Calculated properties

With DFT-r2SCAN, we obtain for an isolated sheet of Pt3TaTeSe7 (remark: doubtful) a work function φ of 4.7 eV.

With DFT-HSE06, we obtain for the (10-10) face of BaIrRh2In4 (space group #166) (t_film = 5.2 Å) a work function φ of 3.5 eV.

With DFT-PBEsol, we obtain for the (10-10) face of WRh3 (space group #194) (t_film = 4.7 Å) a work function φ of 5.1 eV.

Calculations on the (0001) surface of IrPt3Sb8 (space group R-3) (11.2 Å film) with DFT-PBEsol yield a work function φ of 4.5 eV.

With PBEsol+SOC, we obtain for the (100) face of Ta5Co (space group #12) (t_film = 4.8 Å) a work function φ of 3.9 eV.

With DFT-PBEsol, we obtain for the (100) face of TaRu2Ge (space group #139) (t_film = 6.2 Å) a work function φ of 4.6 eV.

With DFT-r2SCAN, we obtain for the (110) face of Ti2NbSn (space group #40) (t_film = 8.5 Å) a work function φ of 3.8 eV.

With DFT-r2SCAN, we obtain for the (100) face of Y2AuSi2 (space group #127) (t_film = 13.6 Å) a work function φ of 3.0 eV.

With DFT-PBEsol, we obtain for the (010) surface of Ti2AgAl3 (space group Cmmm) (12.4 Å film) a work function φ of 4.2 eV.

With PBEsol+SOC, we obtain for the (110) face of Hf2MnRh (space group #123) (t_film = 4.5 Å) a work function φ of 3.9 eV.

With DFT-PBEsol, we obtain for the (110) surface of TaW2Mo8 (space group C2/m) (8.3 Å film) a work function φ of 4.2 eV.

With optB88-vdW, we obtain for a slab cut parallel to the (11-20) plane of Cs3Rb3Bi2 (thickness: approx. 10 Å) (remark: doubtful) a work function φ of 2.6 eV.

Calculations on the (101) face of NbRh (space group #123) (t_film = 4.6 Å) with TM (remark: doubtful: the cells may differ in a second way, such as a distortion that only some of them made, so their differences needn't come from the stated change) yield a work function φ of 4.7 eV.

Calculations on a (100) film of Ta4W (about 7 Å thick ({210} on the underlying cubic axes), with V for the outermost Ta) with HISS yield a work function φ of 4.1 eV.

With DFT-PBEsol, we obtain for the (11-20) face of Sc4PdZnGa2 (space group #166) (t_film = 7.0 Å) a work function φ of 4.0 eV.

Calculations on the (010) surface of Pd4BiAs3 (space group Imm2) (18.0 Å film) with r2SCAN+SOC yield a work function φ of 5.0 eV.